Calculated properties

Q: What does GGA-PBEsol give for W3SeO12 (Pmm2) (remark: doubtful)?
A: The hole mass (harmonic mean over directions) is 1.658 m_e.

Task: estimate the GGA-PBEsol result for Hg3AsSe4I (P63mc, #186) (at 3 GPa).
Answer: hole mass (harmonic mean over directions) 0.906 m_e